Simulation summary

Calculations on MoO2Cl2 adsorbed on a full inhibitor layer of pyridine (bound by pyridine → C5H4N* + ½ H2; 4.2 per nm²), less one molecule per cell, on bare Pt(111) slab (lateral cell area: 1.67 nm²) with r2SCAN+rVV10 yield a shortest distance from the molecule's Mo to the surface's Pt of 2.55 Å, a shortest distance from the molecule's O to the surface's Pt of 2.07 Å, a vertical position of the precursor's Mo atom relative to the topmost non-hydrogen atom of the unperturbed layer, positive above of -1.9 Å and a net molecular charge in the adsorbed state (Bader partitioning) of -0.70 e.